DFT results

According to MACE-MPA-0 (machine-learned potential), ZnHgMgS3 (space group P3m1) (-0.8% biaxial strain in the (0001) plane) has an elastic strain energy of 0.919 meV/atom and an avg. in-plane stress (+ = tension) of -0.788 GPa.
According to LDA, a sheet of Sb2Se2Te has an effective mass of electrons of 0.10 mₑ.
At the LDA level, PtS2 (space group P-3m1) (+1% biaxial strain in the (0001) plane) shows a calculated energy band gap of 0.00 eV. Experiment gives unstrained PtS2 (P-3m1) a band gap of 0.95 eV.
According to PBE+SOC, a two-dimensional structure of TiZrPtS6 has a hole eff. mass (directional harmonic avg.) of 0.485 mₑ.
According to PBE, Si7Ge4Sn3 (space group Cm) (+2.4% biaxial strain in the (010) plane) has a mean atomic volume of 25.2 Å3/atom.
At the PBEsol level, NiFeB (space group Ima2) (at 8 GPa) shows a mean atomic volume of 8.4 Å3/atom.
At the PBEsol level, Sn4Cu3Au (space group C2/m) (+0.8% biaxial strain in the (001) plane) shows an electronic DOS in a window of about ±0.2 eV centered on the Fermi energy of 0.322 states/eV per atom, an elastic strain energy of 1.208 meV/atom and an avg. in-plane stress (+ = tension) of 1.194 GPa.
According to vdW-DF-cx, monoclinic InSe (at 1.5 GPa) (remark: doubtful: the gap is so narrow that the bands may be crossed or inverted) has a calculated energy band gap of 0.05 eV. In experiments on InSe (phase not stated) at ambient pressure, the band gap is 1.32 eV (0 K).
According to PET-OMAD-S+D3(BJ) (machine-learned potential), InLiBr2I2 (space group P2/m) (+2% biaxial strain in the (100) plane, other dimensions held) has an elastic strain energy of 3.851 meV/atom and an avg. in-plane stress (+ = tension) of 1.022 GPa.
At the PBE level, Cd2SrSb2 (space group P-3m1) (remark: without LO-TO splitting) shows a maximum zone-center phonon frequency (no LO-TO splitting) of 127 cm^-1.
According to PBEsol, ferroelectric LiTaO3 (space group R3c) (-1% uniaxial strain along [11-20]) (remark: doubtful) has an effective mass of electrons of 0.95 mₑ.
According to PET-MAD-S 1.6 (machine-learned potential), W2Nb3 (space group Fmmm) has a min. optical phonon freq. at Γ (imag. as negative) of 59.92 cm^-1.
At the PET-OMAD-S (machine-learned potential) level, Pb2TeS (space group P4/mmm) (+5.4% shear strain between [110] and [001]) (remark: without LO-TO splitting) shows a maximum zone-center phonon frequency (no LO-TO splitting) of 101 cm^-1.
At the PBE level, Si4C3Ge (space group Cm) (-4.5% uniaxial strain along [100]) shows an electronic DOS in a window of about ±0.2 eV centered on the Fermi energy of 0.111 states/eV per atom, an elastic strain energy of 23.56 meV/atom and a σ_uniaxial (tensile > 0) of -12.66 GPa.
At the PBE+U level, RbKCrF5 (space group C2/m) shows a magnetic moment per atom of 0.00 μB per atom.
At the GFN1-xTB (tight binding) level, AlIn5N6 (space group P3m1) shows an arithmetic mean of the Voigt and Reuss shear moduli of 29.36 GPa, a Hill-averaged Young's modulus of 78.37 GPa, an elastic stiffness constant C11 of 121.0 GPa, an elastic stiffness constant C12 of 58.12 GPa, an elastic stiffness constant C13 of 54.57 GPa and an elastic stiffness constant C33 of 134.5 GPa.
According to PBE+D3(BJ), ReWS2Te2 (space group P3m1) has a density of 9.469 g/cm^3, a nearest-neighbor distance averaged over all atoms of 2.510 Å, a lattice constant a of 3.286 Å, a lattice constant c of 12.93 Å and a mean distance d_avg of the 6 nearest atoms from the W site of 2.567 Å.
According to PBEsol, GaInNSb (space group R3m) (-2.4% uniaxial strain along [0001], other dimensions held) has a nearest-neighbor distance averaged over all atoms of 2.168 Å, a d_min(Sb–first shell) of 2.543 Å and a d_max from Sb to its first coordination shell of 2.802 Å.
At the PBE level, RuZrN2 (space group R-3m) (-2% biaxial strain in the (0001) plane) shows a min. optical phonon freq. at Γ (imag. as negative) of -125.7 cm^-1.
According to PBE, BiPt2AgO4 (space group I4/mmm) (remark: doubtful: it includes the strain energy of another functional's geometry) has a ΔH_f of -0.28 eV/atom.
At the r2SCAN+D3(BJ) level, VGe2Sb (space group P3m1) (at 6 GPa) shows a volume strain ε_V of -9.602 %.
According to PBE, MgZnO2 (space group P3m1) (P3m1 order with 25% unlike pairs) has a mean atomic volume of 12.3 Å3/atom.
At the PBEsol level, Al2CaC2 (space group P2/m) shows a ΔH_f of 0.20 eV/atom.
At the PBE+rVV10L level, Ni3PdGe2Si2 (space group Pm) (+2.4% biaxial strain in the (100) plane) (remark: doubtful) shows an elastic strain energy of 10.59 meV/atom.
According to r2SCAN, VTi3Si3Ge (space group Pm) (remark: doubtful: it includes the strain energy of another functional's geometry) has a ΔH_f of -0.63 eV/atom.
According to PBEsol, MoTiN2 (space group P-3m1) (remark: doubtful) has an electronic DOS in a window of about ±0.2 eV centered on the Fermi energy of 0.263 states/eV per atom.
At the PBEsol level, SnFe2V (space group Fm-3m) (remark: not the ground state) shows an electronic DOS in a window of about ±0.2 eV centered on the Fermi energy of 1.059 states/eV per atom, a Fermi velocity averaged over the Fermi surface of 1.430 10⁵ m/s, a degree of spin polarisation around E_F of 75.83 %, an elastic stiffness constant C11 of 211.3 GPa, an elastic stiffness constant C12 of 218.2 GPa and an elastic stiffness constant C44 of 69.68 GPa.
According to SevenNet-l3i5+D3(BJ) (machine-learned potential), Ta2LiNaSe6 (space group R32) has a mean atomic volume of 23.0 Å3/atom.
At the MACE-MPA-0 (machine-learned potential) level, Ti2MgSrO6 (space group I4mm) (remark: without LO-TO splitting) shows a maximum zone-center phonon frequency (no LO-TO splitting) of 799 cm^-1.
At the PBEsol level, TaNbMoP3 (space group R3) (+1.6% biaxial strain in the (10-10) plane) shows a mean atomic volume of 15.3 Å3/atom.
At the PBEsol level, In2BAs3 (space group P3m1) shows a mean atomic volume of 23.2 Å3/atom.
At the PBE level, ordered Ga0.5In0.5N (space group R-3m) (remark: doubtful: it includes the strain energy of another functional's geometry) shows a ΔH_f of 0.22 eV/atom.